First-principles data

Formula	System	Method	Remark	Result
amorphous WO3 network	reaction W-O + NH3 → W-NH2 + H-O of one molecule with one W-O bond, at one 1.7 Å bond picked as typical, with the attacked W bonded to 5 O, and the leaving O to 1 W, at the transition state	r2SCAN+rVV10	a learned potential made the glass; its cells are open ones, with large voids; the attacked bond doesn't fully break	imaginary wavenumber with the rest of the glass held still 927 cm-1; distance from the attacked W to the leaving O 1.83 Å; distance from the attacked W to the molecule's N 2.17 Å; distance from the molecule's N to the transferred H 1.51 Å; distance from the leaving O to the transferred H 1.09 Å
amorphous Ga2O3 network	reaction Ga-O + H2S → Ga-SH + H-O of one molecule with one Ga-O bond, TS, one representative scissile bond (originally 2.01 Å), attacked Ga centre bound to 6 O, leaving-group O bound to 3 Ga at 107° and 131° to the scissile bond	r2SCAN+rVV10	a learned potential made the glass; other bonds change too	imaginary wavenumber with the rest of the glass held still 411 cm-1; distance from the attacked Ga to the leaving O 3.71 Å; distance from the attacked Ga to the molecule's S 2.58 Å; distance from the molecule's S to the transferred H 1.38 Å; distance from the leaving O to the transferred H 1.66 Å
amorphous GeS2 network	reaction Ge-S + NH3 → Ge-NH2 + H-S of one molecule with one Ge-S bond, at the transition state, at one 2.42 Å Ge–S bond picked for a low product, with the attacked Ge bonded to 2 S, and the leaving S to 2 Ge at 89° to the bond	r2SCAN+rVV10	a learned potential made the glass; the highest of 2 saddles	imaginary wavenumber with the rest of the glass held still 238 cm-1; distance from the attacked Ge to the leaving S 4.36 Å; distance from the attacked Ge to the molecule's N 1.82 Å; distance from the molecule's N to the transferred H 2.53 Å; distance from the leaving S to the transferred H 1.35 Å
amorphous TiSi2O6 network	reaction Ti-O + NH3 → Ti-NH2 + H-O of one molecule with one Ti-O bond, TS structure for a 1.79 Å scissile bond chosen as representative, where the attacked titanium has 5 O ligands and the leaving oxygen binds 2 Ti at 120° to the bond	r2SCAN+rVV10	a learned potential made the glass; the attacked bond doesn't fully break; a higher saddle may lie on the way	imaginary wavenumber with the rest of the glass held still 331 cm-1; distance from the attacked Ti to the leaving O 2.08 Å; distance from the attacked Ti to the molecule's N 2.00 Å; distance from the molecule's N to the transferred H 1.67 Å; distance from the leaving O to the transferred H 1.02 Å